Computed values

Crystal & Symmetry & Theory & Density ρ [g cm⁻³] & Mean nearest-neighbor separation [angstrom] & Unit cell dimension a [angstrom] & Lattice parameter b [angstrom] & c-axis length [angstrom] & β (conventional cell) [degrees] \\
\hline
Mn4SrBaO6 & C2/m, no. 12 & GGA-PBEsol & 5.350 & 2.120 & 15.99 & 3.063 & 7.051 & 103.6 \\